crystal & symmetry & theory & result \\
\hline
NiVF4 & Cmmm & r2SCAN+U & E(lowest collinear) − E(spin spiral) 0.2 meV per magnetic atom; magnitude of the spin-spiral wave vector q 186 ° per nm; spin-spiral period length 2π/q 19 Å; angular deviation δθ from collinearity for the nearest twisted spin pair in the magnetic spiral 59 degrees \\
Mn$_{2}$GeO$_{6}$ & Cmmm & r2SCAN+U & E(lowest collinear) − E(spin spiral) 0.2 meV per magnetic atom; magnitude of the spin-spiral wave vector q 163 ° per nm; spin-spiral period length 2π/q 22 Å; angular deviation δθ from collinearity for the nearest twisted spin pair in the magnetic spiral 47 degrees \\
ZnMnO$_{2}$ & Cm & r2SCAN+U & E(lowest collinear) − E(spin spiral) 1.7 meV per magnetic atom; magnitude of the spin-spiral wave vector q 474 ° per nm; spin-spiral period length 2π/q 8 Å; angular deviation δθ from collinearity for the nearest twisted spin pair in the magnetic spiral 26 degrees \\
ZnVF$_{4}$ & I4$_{1}$md & DFT (r2SCAN) & E(lowest collinear) − E(spin spiral) 0.0 meV per magnetic atom; magnitude of the spin-spiral wave vector q 0 ° per nm; angular deviation δθ from collinearity for the nearest twisted spin pair in the magnetic spiral 0.00 degrees \\